First-principles data

1. hexagonal La2O3, defect pair of the lanthanum vacancy and hafnium incorporated on the lanthanum sublattice, charge -1, spin 1/2, about C1 symmetry, nucleus: La with 7 O at 2.36 to 2.86 Å, 2.86 Å from the atom with the most spin: r2SCAN on HSE06 geometries (remark: this charge is never the stable one; not fully relaxed; the isotropic part lacks core polarization) isotropic part of the ¹³⁹La hyperfine tensor -24.1 MHz, lanthanum-139 axial hyperfine parameter b (with A∥ = a + 2b) -1.57 MHz